## Al$_2$Pt (#225), fluorite structure, uniaxial compression along [110], other stress components relaxed
r2SCAN results
remark: past the first instability in r2SCAN
ε$_{trans}$ (⊥ load, ⊥ [001]) at ε$_{axial}$ = −6%: 1.5 %
ε$_{trans}$ (⊥ load, ⊥ [001]) at ε$_{axial}$ = −7%: 1.7 %
ε$_{trans}$ (⊥ load, ⊥ [001]) at ε$_{axial}$ = −7.5%: 1.8 %
ε$_{trans}$ (⊥ load, ⊥ [001]) at ε$_{axial}$ = −8%: 1.9 %

## amorphous gallium zinc oxide with an atomic Ga:Zn ratio of 1:1, Ga atom (neighbours O at 1.81, 1.81, 1.84 and 1.87 Å; nearest metal Zn at 2.81 Å), no defects, quench #8
LAK ΔSCF on r2SCAN geometries results
remark: not checked against measurements; a learned potential made the glass
Ga 2p core-level binding energy shift relative to the Ga average in the defect-free film: -0.13 eV

## Ge(111) with one H on each top Ge atom, etch step I(g) → I (on its neighbour Ge), with the surface's Ge-Ge (the named bond) parted, which frees GeI3 (the first reaction of I• near the Ge-Ge back bond of (*Ge)GeI3), simulation cell with a 1.25 nm² cross-section parallel to the surface
r2SCAN+rVV10 results
ZPE correction to the activation energy from the adsorbed state: -0.01 eV

## Ni(CH2CHCH)Cp adsorbed on Al-terminated Ni2Al3(10-11)
r2SCAN+rVV10//rev-vdW-DF2 results
remark: the same calculation in rev-vdW-DF2 missed its lab check; some starts fell apart, so it may be short-lived
formation energy referenced to solid Ni and gas-phase CH$_4$ and H$_2$: 7.81 eV

## cubic Y2O3 (Ia-3), Ca on Y's site next to F on O's site, charge -1, spin 1/2, on the Y site with 6 O at a mean 2.28 Å, about C1 symmetry, nucleus: F with 1 Ca at 2.30 Å and 3 Y at 2.34 to 2.42 Å, part of the defect, 2.34 Å from the atom with the most spin
HSE06 results
remark: in a test radical the isotropic part was over 25% off the all-electron value
¹⁹F principal hyperfine coupling constant (smallest in magnitude): 173 MHz
middle-magnitude ¹⁹F HFC tensor principal component: 176 MHz
principal fluorine-19 hyperfine coupling of greatest magnitude: 266 MHz
A$_{FC}$^core(¹⁹F): -16.3 MHz

## H_i defect in amorphous In-W oxide, cation ratio In:W = 14:1, averaged over sites
HISS results
remark: a learned potential made the glass; not checked against measurements; single trapped electrons weren't searched, and may be lower in hybrids
conduction band minimum minus the (+1/-1) transition level (hydride centers only at charge -1): -0.79 eV

## PbZrO3 (Pbam), K on Zr's site
HSE06 results
remark: this charge state isn't settled
nearest-neighbour K–O distance, charge state +3: 2.54 Å
off-center displacement of K (charge state +3): 0.38 Å
nearest-neighbour K–O distance, charge state -1: 2.46 Å
off-center displacement of K (charge state -1): 0.59 Å
nearest-neighbour K–O distance, charge state -3: 2.38 Å
off-center displacement of K (charge state -3): 0.32 Å

## amorphous gallium zinc oxide with an atomic Ga:Zn ratio of 2:1, O atom (bonded to 2 Ga and 1 Zn; 3.03 Å from the defect) at interstitial H (charge +1; as a hydroxyl; nearest metals Ga at 2.3 Å, Zn at 2.4 Å, Ga at 2.5 Å, Ga at 2.5 Å and Zn at 2.6 Å)
r2SCAN results
remark: not checked against measurements; a learned potential made the glass; without the cell's charged background, about 0.2 eV higher per unit of positive charge; with the core hole its sign may differ
initial-state oxygen 1s core-electron binding energy minus its mean value in the film without defects: -0.27 eV
O 1s binding energy shift without final-state effects, relative to the same atom in the absence of the defect: 0.36 eV

## an extra Co atom in organosilicate glass (SiCOH) with CH2 as a quarter of its bridges, charge +1, Fermi level at mid-gap, mean over cells' lowest sites
PBEsol on r2SCAN geometries results
remark: not checked against measurements; the glass is a bond-switching model
solution energy referenced to bulk Co: 3.92 eV
solution energy relative to an isolated Co atom: -1.90 eV

## elementary step SiF$_3$N(CH$_3$)$_2$* → N(CH$_3$)$_2$* + SiF$_3$* on Ti$_5$Si$_3$(0001) with mixed Si/Ti termination
rev-vdW-DF2 results
remark: the program warned about an electronic state
TS N···Si distance (bond cleavage): 3.08 Å
rigid-slab imaginary frequency at the first-order saddle point, given as a positive number: 74 cm^-1
q$_{Bader}$(ads) at the TS: -1.29 e
zero-point vibrational energy correction to the forward reaction barrier: -0.05 eV

## Cu (#225), random substitution of copper by niobium, c = 5.8/100 per lattice site
PBEsol results
N(E$_F$): 0.41 states/(eV atom)

## bare GaAs(111)A(2×2) slab, reaction H2O(g) → OH* + H* (dissociative adsorption; OH goes to the Ga atom and H to the As atom) at two bonded surface atoms (bare Ga and bare As), cell cross-section 1.66 nm² parallel to the surface
transition-state theory on ωB97M-V//r2SCAN+rVV10 results
remark: r2SCAN+rVV10 missed its lab check on barriers
log10 of the reaction rate per free site in s⁻¹ from the gas at 1 Torr and 400 °C: -4.0
log10 of the reaction rate per free site in s⁻¹ from the gas at 1 Torr and 550 °C: -2.7
log10 of the reaction rate per free site in s⁻¹ from the gas at 1 Torr and 700 °C: -1.8
log10 of the rate coefficient in s⁻¹ for crossing the barrier out of the adsorbed state at 400 °C: 2.3
log10 of the rate coefficient in s⁻¹ for crossing the barrier out of the adsorbed state at 550 °C: 4.1
log10 of the rate coefficient in s⁻¹ for crossing the barrier out of the adsorbed state at 700 °C: 5.3